DFT results

formula & space group & system & functional & remark & result \\
\hline
STeZn$_2$ & #8 & neutral S$_\text{Zn}$ center (site 2 of 6), 36-atom cell, from the pure elements & PET-MAD-S 1.6 (machine-learned potential) & - & defect formation energy 3.0 eV \\
Ge$_7$Sn & #6 & neutral V$_\text{Ge}$ center (site 11 of 14), 32-atom cell & HISS & - & density of states within about 0.4 eV of the Fermi level 0.118 states/eV per atom \\
BiK$_6$Na$_6$Sb$_3$ & #8 & - & DFT-r2SCAN & doubtful: it includes the strain energy of another functional's geometry & energy of formation -0.6 eV per atom \\
Au$_5$HfZn$_4$ & #123 & - & DFT-PBEsol & - & density of states within about 0.2 eV of the Fermi level 0.381 states/eV per atom; elastic constant C11 146.4 GPa; elastic constant C12 147.9 GPa; elastic constant C13 136.7 GPa; elastic constant C33 156.5 GPa; elastic constant C44 65.53 GPa \\
Al$_4$InP$_5$ & #8 & - & DFT-PBEsol & - & shear modulus (Hill average) 42.57 GPa; Young's modulus (Hill average) 109.0 GPa; Poisson's ratio (Hill average) 0.280; Vickers hardness (empirical estimate) 6.428 GPa \\
Ba$_2$GaMg$_2$ & #15 & - & DFT-r2SCAN & - & lattice constant a 11.98 Å; lattice constant b 7.646 Å; lattice constant c 8.025 Å; density 3.799 g/cm³; mean distance to the nearest neighbour 3.146 Å; β of the conventional cell 110.8 ° \\
Mo2GaC MAX phase & P63/mmc & Zn substituting for Ga, 1 in 8 & r2SCAN+SOC & - & substitution energy 0.3 eV \\
Mg3RuRh2Sn3 & P-62m & (10-10) surface, 6.5 Å film & rMS-RPBEl & - & density of states within about 0.2 eV of the Fermi level 0.575 states/eV per atom \\
C$_2$PSeTi$_4$ & #187 & neutral V$_\text{Ti}$ center (site 1 of 2), 32-atom cell, from the pure elements & PET-MAD-S 1.6 (machine-learned potential) & - & defect formation energy 3.8 eV \\
Sc$_2$TiZn$_6$ & #191 & - & PET-OMat-S (machine-learned potential) & without LO-TO splitting & top optical phonon 239 cm⁻¹ \\
Ni$_2$PdSn$_4$ & #12 & (0 0 1) surface plane, 5.1 Å film & DFT-HSE06 & - & work function 4.4 eV \\
CdHgS$_3$Zn & #9 & - & PET-OMat-S (machine-learned potential) & - & bulk modulus 57 GPa \\
H$_3$I$_3$N$_2$ & #11 & neutral V$_\text{H}$ center (site 1 of 2), 32-atom cell, from the pure elements & PBEsol+D3(BJ) & doubtful: it includes the strain energy of another functional's geometry & defect formation energy 2.5 eV \\
Mo$_4$Ni$_3$ & #65 & Cr$_\text{Mo}$ center (15-fold site), 1 in 16 & r2SCAN+rVV10 & - & spin polarisation near the Fermi level -0.06 %; net spin moment of the cell 8.848 μB; largest spin moment on one atom 3.009 μB \\
Al$_5$Co$_2$Ni$_3$ & #123 & - & DFT-r2SCAN & - & density of states within about 0.4 eV of the Fermi level 0.496 states/eV per atom \\
Fe2GeSi & P4/mmm & - & PBEsol+SOC & - & density of states within about 0.2 eV of the Fermi level 0.336 states/eV per atom \\
LaMg$_2$Zn$_2$ & - & (100) slab, about 9 Å thick (on the ordered crystal's own axes), with Y for the outermost La & LDA+SOC & - & computed band gap 0.0 eV \\
Nb$_4$RhTi$_4$ & #139 & neutral Nb$_\text{Ti}$ center, 27-atom cell, from the pure elements & OFR2 & doubtful: it includes the strain energy of another functional's geometry & defect formation energy 0.0 eV \\
HgS$_2$Sn & #156 & Bi$_\text{S}$ center (site 1 of 2), 1 in 18 & DFT-r2SCAN & doubtful & net spin moment of the cell 0.500 μB; largest spin moment on one atom 0.146 μB \\
Cl$_2$Rb & #139 & (1 0 0) surface plane, 9.0 Å film & DFT-r2SCAN & - & computed band gap 2.0 eV \\
Al$_2$Pd & #225 & - & r2SCAN-L & - & density of states within about 0.4 eV of the Fermi level 0.402 states/eV per atom \\
Al$_3$NiSc$_3$Si$_2$ & - & (10$\bar{1}$0) slab, about 11 Å thick (on the ordered crystal's own axes), with Y for the outermost Sc & r2SCAN-L & - & density of states within about 0.2 eV of the Fermi level 0.295 states/eV per atom \\
Pb$_4$Se$_5$Sn$_2$Te & #156 & neutral V$_\text{Se}$ center (site 5 of 5), 36-atom cell, from the pure elements & DFT-r2SCAN & doubtful & defect formation energy 2.5 eV \\
CGeSi$_4$Sn$_2$ & #8 & - & HISS & - & density of states within about 0.4 eV of the Fermi level 0.093 states/eV per atom \\